First-principles data

Cu2ZrP2 (P-3m1, No. 164), (10-11) surface by learned potential, on a structure that it relaxed and DFT didn't → adsorption energy of H by a learned potential, on a structure that it relaxed and DFT didn't 0.71 eV, adsorption energy of S by a learned potential, on a structure that it relaxed and DFT didn't -0.44 eV, adsorption energy of H less that of S by a learned potential, on a structure that it relaxed and DFT didn't 1.15 eV